DFT results

Within RPBE, F at the Au Σ11 (113) symmetric tilt GB with [1-10] tilt axis (fcc) (1 solute atom per 0.71 nm²) (remark: only its sign in r2SCAN was checked against measurements) is found to have a solute-induced change in the work of separation per solute atom in the Rice-Wang model, lowest-energy site on either fracture surface (negative = embrittling) of -1.07 eV.
B at the Ga position (B(Ga)) in gallium nitride (GaN) (charge +1, C3v symmetry, atom: the defect's B, with 3 N as neighbours) was studied in r2SCAN meta-GGA, where its highest local vibrational mode (LVM) frequency with only this atom allowed to move equals 796 cm⁻¹, its ν̃_E (intermediate-stiffness axis, all other atoms fixed) equals 784 cm⁻¹ and its single-atom vibrational frequency in the softest direction with all other atoms frozen equals 597 cm⁻¹.
Within r2SCAN ΔSCF on r2SCAN+rVV10 geometries, a surface O atom (bonded to Si, and to W of the adsorbate; 0.3 Å below the adsorbate-free surface's top heavy atom) beside the adsorbed product of the step O-WCl4* + AlHMe2 → O-WHCl3* + AlMe2Cl (earlier: WCl5 binds at O-H and loses Cl as HCl) on α-cristobalite SiO2(101) with 4.9 single silanols per nm² (coverage 0.61 per nm²) (remark: its lab check passed, but had no case like this; the product may have lower forms) is found to have a BE(O 1s) relative to E_vac of the surface prior to adsorption (single-line experimental calibration) of 537.82 eV, an O 1s chemical shift referenced to the substrate's own O 1s line of -0.15 eV, an initial-state term of ΔEB(O 1s) relative to the substrate line of 0.91 eV and a final-state contribution to the O 1s core-level shift relative to the substrate peak of -1.06 eV.
Within r2SCAN+rVV10, a shorted capacitor of wurtzite Al0.67Sc0.33N (0001) on Mo(110) and under Ru(0001) (8 cation planes thick, ordered alloy with zigzag chains of the rarer cation, bcc Mo and hcp Ru strained to fit the film, abrupt single-domain model, polarized toward the top interface, planes counted from the interface that the polarization points away from) (remark: not checked against measurements) is found to have a local density of states at the Fermi energy in cation plane 1 of 0.040 per eV per cation, a local density of states at the Fermi energy in cation plane 2 of 0.0040 per eV per cation, a local density of states at the Fermi energy in cation plane 3 of 0.00053 per eV per cation, a local density of states at the Fermi energy in cation plane 4 of 9e-05 per eV per cation, a local density of states at the Fermi energy in cation plane 5 of 0.00024 per eV per cation and a local density of states at the Fermi energy in cation plane 6 of 0.0015 per eV per cation.